At the r2SCAN with spin–orbit coupling level, electron carriers in MgS (No. 216) shows a Seebeck coefficient at 600 K and a carrier concentration of 1e+18 cm⁻³ of -468 μV K⁻¹, a Seebeck coefficient at 600 K and a carrier concentration of 1e+19 cm⁻³ of -282 μV K⁻¹, a Seebeck coefficient at 600 K and a carrier concentration of 1e+20 cm⁻³ of -158 μV K⁻¹ and a Seebeck coefficient at 600 K and a carrier concentration of 1e+21 cm⁻³ of -61 μV K⁻¹.
At the r2SCAN with spin–orbit coupling level, positive charge carriers (holes) in BBaF10P (No. 189) (remark: The holes are so heavy that they may hop rather than move in bands, which the calculation assumes) shows a Seebeck coefficient at 600 K and a carrier concentration of 1e+18 cm⁻³ of 854 μV K⁻¹, a Seebeck coefficient at 600 K and a carrier concentration of 1e+19 cm⁻³ of 656 μV K⁻¹, a Seebeck coefficient at 600 K and a carrier concentration of 1e+20 cm⁻³ of 457 μV K⁻¹ and a Seebeck coefficient at 600 K and a carrier concentration of 1e+21 cm⁻³ of 260 μV K⁻¹.
At the HSE06 with spin–orbit coupling level, electron carriers in Ba2BiInO6 (No. 225) shows a Seebeck coefficient at 600 K and a carrier concentration of 1e+18 cm⁻³ of -341 μV K⁻¹, a Seebeck coefficient at 600 K and a carrier concentration of 1e+19 cm⁻³ of -160 μV K⁻¹ and a Seebeck coefficient at 600 K and a carrier concentration of 1e+20 cm⁻³ of -48 μV K⁻¹.
According to HSE06 with spin–orbit coupling, electron carriers in O6Sc3Y (No. 206) has a Seebeck coefficient at 600 K and a carrier concentration of 1e+18 cm⁻³ of -589 μV K⁻¹, a Seebeck coefficient at 600 K and a carrier concentration of 1e+19 cm⁻³ of -391 μV K⁻¹, a Seebeck coefficient at 600 K and a carrier concentration of 1e+20 cm⁻³ of -201 μV K⁻¹ and a Seebeck coefficient at 600 K and a carrier concentration of 1e+21 cm⁻³ of -59 μV K⁻¹.
According to HSE06 with spin–orbit coupling, positive charge carriers (holes) in AlNaSe2 (No. 140) has a Seebeck coefficient at 600 K and a carrier concentration of 1e+18 cm⁻³ of 697 μV K⁻¹, a Seebeck coefficient at 600 K and a carrier concentration of 1e+19 cm⁻³ of 499 μV K⁻¹, a Seebeck coefficient at 600 K and a carrier concentration of 1e+20 cm⁻³ of 303 μV K⁻¹ and a Seebeck coefficient at 600 K and a carrier concentration of 1e+21 cm⁻³ of 124 μV K⁻¹.
According to HSE06 with spin–orbit coupling, positive charge carriers (holes) in AlAsO4 (No. 152) (remark: The holes are so heavy that they may hop rather than move in bands, which the calculation assumes) has a Seebeck coefficient at 600 K and a carrier concentration of 1e+18 cm⁻³ of 853 μV K⁻¹, a Seebeck coefficient at 600 K and a carrier concentration of 1e+19 cm⁻³ of 655 μV K⁻¹, a Seebeck coefficient at 600 K and a carrier concentration of 1e+20 cm⁻³ of 457 μV K⁻¹ and a Seebeck coefficient at 600 K and a carrier concentration of 1e+21 cm⁻³ of 260 μV K⁻¹.
At the r2SCAN with spin–orbit coupling level, positive charge carriers (holes) in AgIn3Se5 (No. 1) (remark: The undoped crystal's own electrons and holes change the coefficient by 10 μV/K or more up to 10¹⁸ per cm³ at 900 K, and the second set's often at heavier doping and lower temperature too. Those values hang on the gap, and on giving electrons and holes the same relaxation time. r2SCAN usually makes a gap too narrow. HSE06 gives these bands a gap of 1.28 eV) shows a Seebeck coefficient at 600 K and a carrier concentration of 1e+18 cm⁻³ of 624 μV K⁻¹, a Seebeck coefficient at 600 K and a carrier concentration of 1e+19 cm⁻³ of 428 μV K⁻¹, a Seebeck coefficient at 600 K and a carrier concentration of 1e+20 cm⁻³ of 247 μV K⁻¹ and a Seebeck coefficient at 600 K and a carrier concentration of 1e+21 cm⁻³ of 106 μV K⁻¹.
According to r2SCAN with spin–orbit coupling, positive charge carriers (holes) in O3SrTi (No. 11) has a Seebeck coefficient at 600 K and a carrier concentration of 1e+18 cm⁻³ of 784 μV K⁻¹, a Seebeck coefficient at 600 K and a carrier concentration of 1e+19 cm⁻³ of 585 μV K⁻¹, a Seebeck coefficient at 600 K and a carrier concentration of 1e+20 cm⁻³ of 387 μV K⁻¹ and a Seebeck coefficient at 600 K and a carrier concentration of 1e+21 cm⁻³ of 194 μV K⁻¹.
According to r2SCAN with spin–orbit coupling, electron carriers in H26Mg7Sr6 (No. 12) has a Seebeck coefficient at 600 K and a carrier concentration of 1e+18 cm⁻³ of -633 μV K⁻¹, a Seebeck coefficient at 600 K and a carrier concentration of 1e+19 cm⁻³ of -434 μV K⁻¹, a Seebeck coefficient at 600 K and a carrier concentration of 1e+20 cm⁻³ of -237 μV K⁻¹ and a Seebeck coefficient at 600 K and a carrier concentration of 1e+21 cm⁻³ of -55 μV K⁻¹.
According to r2SCAN with spin–orbit coupling, positive charge carriers (holes) in SSeSi (No. 14) has a Seebeck coefficient at 600 K and a carrier concentration of 1e+18 cm⁻³ of 803 μV K⁻¹, a Seebeck coefficient at 600 K and a carrier concentration of 1e+19 cm⁻³ of 604 μV K⁻¹, a Seebeck coefficient at 600 K and a carrier concentration of 1e+20 cm⁻³ of 406 μV K⁻¹ and a Seebeck coefficient at 600 K and a carrier concentration of 1e+21 cm⁻³ of 207 μV K⁻¹.
According to HSE06 with spin–orbit coupling, positive charge carriers (holes) in BLi3S3 (No. 62) has a Seebeck coefficient at 600 K and a carrier concentration of 1e+18 cm⁻³ of 738 μV K⁻¹, a Seebeck coefficient at 600 K and a carrier concentration of 1e+19 cm⁻³ of 540 μV K⁻¹, a Seebeck coefficient at 600 K and a carrier concentration of 1e+20 cm⁻³ of 344 μV K⁻¹ and a Seebeck coefficient at 600 K and a carrier concentration of 1e+21 cm⁻³ of 158 μV K⁻¹.
At the HSE06 with spin–orbit coupling level, electron carriers in As4HfPd4Ti2 (No. 6) shows a Seebeck coefficient at 600 K and a carrier concentration of 1e+18 cm⁻³ of 3 μV K⁻¹, a Seebeck coefficient at 600 K and a carrier concentration of 1e+19 cm⁻³ of 3 μV K⁻¹, a Seebeck coefficient at 600 K and a carrier concentration of 1e+20 cm⁻³ of -2 μV K⁻¹ and a Seebeck coefficient at 600 K and a carrier concentration of 1e+21 cm⁻³ of -35 μV K⁻¹.
According to HSE06 with spin–orbit coupling, electrons in GaAl2(PO4)3 (C2) has a Seebeck coefficient at 600 K and a carrier concentration of 1e+18 cm⁻³ of -513 μV K⁻¹, a Seebeck coefficient at 600 K and a carrier concentration of 1e+19 cm⁻³ of -317 μV K⁻¹ and a Seebeck coefficient at 600 K and a carrier concentration of 1e+20 cm⁻³ of -138 μV K⁻¹.
According to r2SCAN with spin–orbit coupling, positive charge carriers (holes) in BiNPr2 (No. 129) (remark: The undoped crystal's own electrons and holes change the coefficient by 10 μV/K or more up to 10²⁰ per cm³ at 300 K, up to 10²¹ at 600 K and up to 10²¹ at 900 K, and the second set's often at heavier doping and lower temperature too. Those values, of which some even have their sign reversed, hang on the overlap, and on giving electrons and holes the same relaxation time. r2SCAN can close a real gap. In the DFT code and without spin-orbit coupling, HSE06 gives these bands no gap) has a Seebeck coefficient at 600 K and a carrier concentration of 1e+18 cm⁻³ of 1 μV K⁻¹, a Seebeck coefficient at 600 K and a carrier concentration of 1e+19 cm⁻³ of 2 μV K⁻¹, a Seebeck coefficient at 600 K and a carrier concentration of 1e+20 cm⁻³ of 10 μV K⁻¹ and a Seebeck coefficient at 600 K and a carrier concentration of 1e+21 cm⁻³ of 49 μV K⁻¹.
According to HSE06 with spin–orbit coupling, positive charge carriers (holes) in Ba2N4TiZr (No. 99) has a Seebeck coefficient at 600 K and a carrier concentration of 1e+18 cm⁻³ of 682 μV K⁻¹, a Seebeck coefficient at 600 K and a carrier concentration of 1e+19 cm⁻³ of 485 μV K⁻¹, a Seebeck coefficient at 600 K and a carrier concentration of 1e+20 cm⁻³ of 298 μV K⁻¹ and a Seebeck coefficient at 600 K and a carrier concentration of 1e+21 cm⁻³ of 150 μV K⁻¹.
According to r2SCAN with spin–orbit coupling, electron carriers in Ge4SeSnTe4 (No. 160) (remark: The undoped crystal's own electrons and holes change the coefficient by 10 μV/K or more up to 10¹⁸ per cm³ at 600 K and up to 10¹⁹ at 900 K, and the second set's often at heavier doping and lower temperature too. Those values hang on the gap, and on giving electrons and holes the same relaxation time. r2SCAN usually makes a gap too narrow. HSE06 gives these bands a gap of 0.61 eV) has a Seebeck coefficient at 600 K and a carrier concentration of 1e+18 cm⁻³ of -364 μV K⁻¹, a Seebeck coefficient at 600 K and a carrier concentration of 1e+19 cm⁻³ of -355 μV K⁻¹, a Seebeck coefficient at 600 K and a carrier concentration of 1e+20 cm⁻³ of -194 μV K⁻¹ and a Seebeck coefficient at 600 K and a carrier concentration of 1e+21 cm⁻³ of -101 μV K⁻¹.
At the r2SCAN with spin–orbit coupling level, positive charge carriers (holes) in BaBi2O4 (No. 166) shows a Seebeck coefficient at 600 K and a carrier concentration of 1e+18 cm⁻³ of 737 μV K⁻¹, a Seebeck coefficient at 600 K and a carrier concentration of 1e+19 cm⁻³ of 538 μV K⁻¹, a Seebeck coefficient at 600 K and a carrier concentration of 1e+20 cm⁻³ of 340 μV K⁻¹ and a Seebeck coefficient at 600 K and a carrier concentration of 1e+21 cm⁻³ of 146 μV K⁻¹.
At the r2SCAN with spin–orbit coupling level, electron carriers in Sb2SnTe4 (No. 166) (remark: The undoped crystal's own electrons and holes change the coefficient by 10 μV/K or more up to 10¹⁸ per cm³ at 300 K, up to 10¹⁹ at 600 K and up to 10²⁰ at 900 K, and the second set's often at heavier doping and lower temperature too. Those values, of which some even have their sign reversed, hang on the gap, and on giving electrons and holes the same relaxation time. r2SCAN usually makes a gap too narrow. HSE06 gives these bands a gap of 0.12 eV) shows a Seebeck coefficient at 600 K and a carrier concentration of 1e+18 cm⁻³ of 82 μV K⁻¹, a Seebeck coefficient at 600 K and a carrier concentration of 1e+19 cm⁻³ of -88 μV K⁻¹, a Seebeck coefficient at 600 K and a carrier concentration of 1e+20 cm⁻³ of -128 μV K⁻¹ and a Seebeck coefficient at 600 K and a carrier concentration of 1e+21 cm⁻³ of -112 μV K⁻¹.
According to HSE, positive charge carriers (holes) in NdO3Sc (No. 62) has a Seebeck coefficient at 600 K and a carrier concentration of 1e+18 cm⁻³ of 792 μV K⁻¹, a Seebeck coefficient at 600 K and a carrier concentration of 1e+19 cm⁻³ of 594 μV K⁻¹, a Seebeck coefficient at 600 K and a carrier concentration of 1e+20 cm⁻³ of 397 μV K⁻¹ and a Seebeck coefficient at 600 K and a carrier concentration of 1e+21 cm⁻³ of 209 μV K⁻¹.
According to r2SCAN with spin–orbit coupling, electrons in O3-NaScO2 (R-3m) has a Seebeck coefficient at 600 K and a carrier concentration of 1e+18 cm⁻³ of -717 μV K⁻¹, a Seebeck coefficient at 600 K and a carrier concentration of 1e+19 cm⁻³ of -519 μV K⁻¹, a Seebeck coefficient at 600 K and a carrier concentration of 1e+20 cm⁻³ of -323 μV K⁻¹ and a Seebeck coefficient at 600 K and a carrier concentration of 1e+21 cm⁻³ of -146 μV K⁻¹.
According to HSE06 with spin–orbit coupling, electrons in RbGeCl3 (P21/m) has a Seebeck coefficient at 600 K and a carrier concentration of 1e+18 cm⁻³ of -732 μV K⁻¹, a Seebeck coefficient at 600 K and a carrier concentration of 1e+19 cm⁻³ of -534 μV K⁻¹, a Seebeck coefficient at 600 K and a carrier concentration of 1e+20 cm⁻³ of -341 μV K⁻¹ and a Seebeck coefficient at 600 K and a carrier concentration of 1e+21 cm⁻³ of -175 μV K⁻¹.
At the r2SCAN with spin–orbit coupling level, electron carriers in I2K4O9 (No. 194) shows a Seebeck coefficient at 600 K and a carrier concentration of 1e+18 cm⁻³ of -537 μV K⁻¹, a Seebeck coefficient at 600 K and a carrier concentration of 1e+19 cm⁻³ of -340 μV K⁻¹, a Seebeck coefficient at 600 K and a carrier concentration of 1e+20 cm⁻³ of -155 μV K⁻¹ and a Seebeck coefficient at 600 K and a carrier concentration of 1e+21 cm⁻³ of -37 μV K⁻¹.
According to HSE06 with spin–orbit coupling, holes in InAl2Sb3 (Cc) has a Seebeck coefficient at 600 K and a carrier concentration of 1e+18 cm⁻³ of 521 μV K⁻¹, a Seebeck coefficient at 600 K and a carrier concentration of 1e+19 cm⁻³ of 324 μV K⁻¹, a Seebeck coefficient at 600 K and a carrier concentration of 1e+20 cm⁻³ of 144 μV K⁻¹ and a Seebeck coefficient at 600 K and a carrier concentration of 1e+21 cm⁻³ of 53 μV K⁻¹.
At the HSE06 with spin–orbit coupling level, electrons in MgGa2Te4 (I-4) shows a Seebeck coefficient at 600 K and a carrier concentration of 1e+18 cm⁻³ of -570 μV K⁻¹, a Seebeck coefficient at 600 K and a carrier concentration of 1e+19 cm⁻³ of -376 μV K⁻¹, a Seebeck coefficient at 600 K and a carrier concentration of 1e+20 cm⁻³ of -206 μV K⁻¹ and a Seebeck coefficient at 600 K and a carrier concentration of 1e+21 cm⁻³ of -95 μV K⁻¹.